DFT results

tetragonal calcium nickel arsenide Ca₂Ni₃As₄ (P4mm, #99), As-site Pb (5-fold site), 1-in-16 replacement; HSE06; N(E) within ~0.4 eV of E_F: 0.336 states/eV per atom
trigonal lithium zirconium manganese selenide LiZrMn₂Se₆ (P3̄m1, #164), neutral missing Se atom (next to 3 Mn), 30-atom cell, chemical potentials of the pure elements; rVV10; formation energy E_f: 1.46 eV
pyrite-type ferrous fluoride; PBEsol+DMFT; long-time d-shell moment in the paramagnet (maximum over sites): 3.922 μB; largest instantaneous d-electron local moment: 3.932 μB
orthorhombic Sr₃ZnIn intermetallic (Cmcm, #63), (010) facet, 10.8 Å thick film; HSE06; theoretical E_gap: 0.00 eV
orthorhombic calcium tin telluride Ca₂SnTe₃ (Immm, #71), Sn-site Bi, 11.1% Bi doping; PBEsol; theoretical widest DOS gap near the Fermi level E_F: 0.960 eV; theoretical gap between the highest occupied and lowest unoccupied levels: 0.000 eV
monoclinic MgCu₂SiSTe₃ (Cm, #8); LDA (remark: doubtful); electron effective mass m*: 0.16 mₑ
CrB-type YGe; PBEsol+D3(BJ); formation energy: -1.06 eV per atom
rhombohedral calcium zirconium phosphide CaZrP₂ (112̄0) (R3m, #160), 7.6 Å thick film; LDA; VBM depth below vacuum: 4.09 eV
trigonal Si₅C (P3̄m1, #164); PBEsol; N(E) within ~0.4 eV of E_F: 0.148 states/eV per atom
trigonal Pb₄Cd₂Se₅Te (101̄0) (P3̄m1, #164), 3.7 Å thick film; optB88-vdW; γ_surf: 0.48 J/m2
triclinic AgGaP₂SeS₅ (P1, #1); rev-vdW-DF2; average volume per atom: 21.0 A^3/atom
MgLaCu₂ intermetallic, (101̄0) slab, ~8 Å thick, outermost Cu replaced by Au; HSE03; E_vac − E_F: 3.33 eV